Computed values

## Sb4SeTe5 in C2/m
PET-MAD-S 1.6 (machine-learned potential) results
min. optical phonon freq. at Γ (imag. as negative): 34.44 cm-1

## Mo2WTa2 in C2/m
EAM (force field) results
min. optical phonon freq. at Γ (imag. as negative): 90.57 cm-1

## Mo2WSi6 in C222
MACE-MPA-0 (machine-learned potential) results
min. optical phonon freq. at Γ (imag. as negative): 138.8 cm-1

## Be3Zn3S4Se2 in Cm
SevenNet-0 (machine-learned potential) results
min. optical phonon freq. at Γ (imag. as negative): 86.79 cm-1

## Cd2SrPSb in P3m1
DFT-PBEsol results
min. optical phonon freq. at Γ (imag. as negative): 56.86 cm-1

## BiSb3Se3Te3 in Cm
DFT-PBE results
min. optical phonon freq. at Γ (imag. as negative): 30.56 cm-1

## MoWSi4 in Cmme
PET-OMAD-S (machine-learned potential) results
min. optical phonon freq. at Γ (imag. as negative): 131.1 cm-1

## LiSbSe2 in P4/nmm
PBE+D3 results
min. optical phonon freq. at Γ (imag. as negative): 20.30 cm-1

## Hg2CdSTe2 in P3m1
DFT-PBE results
min. optical phonon freq. at Γ (imag. as negative): 19.80 cm-1

## AlCu2Ag2 in I4mm
PET-OMAD-S (machine-learned potential) results
min. optical phonon freq. at Γ (imag. as negative): 97.73 cm-1

## ZnSnSSe in R3m
rev-vdW-DF2 results
min. optical phonon freq. at Γ (imag. as negative): 32.71 cm-1

## Bi2Sb2SeTe5 in Pm
PET-OMat-S+D3(BJ) (machine-learned potential) results
min. optical phonon freq. at Γ (imag. as negative): 39.12 cm-1